PBEsol gives random substitution of zirconium by titanium in cubic ZrN [Fm-3m] (12.0 per 100 lattice sites, or 24% of the Zr sites) a typical nearest-neighbour Ti–Ti separation of 3.09 angstrom, a typical dNN(Ti→Zr) of 3.11 angstrom, a typical dNN(Ti→N) of 2.15 angstrom, a typical nearest-neighbour Zr–Zr separation of 3.14 angstrom, a typical dNN(Zr→N) of 2.22 angstrom and a typical nearest-neighbour N–N separation of 3.08 angstrom.